First-principles data

A Re dopant on a Si site in alpha-quartz SiO$_2$ in P3$_2$21 (charge -1, spin 2, about C2 symmetry, nucleus: O with 1 Si at 1.57 Å and 1 Re at 1.95 Å, 1.95 Å from the atom with the most spin, mean of 2 alike) was studied in r2SCAN on HSE06 geometries (remark: the ground state is unsure), where its ¹⁷O C$_Q$ equals -3.75 MHz and its site spin magnetisation (Voronoi-cell integration) equals 0.185 electrons.